- Hf2TiZrO8 [I-4]: r²SCAN (remark: doubtful: the cell and its end members may not have kept one structure) mixing enthalpy with respect to I-42m Hf3ZrO8 and I-42m Ti3ZrO8 -28.79 meV atom⁻¹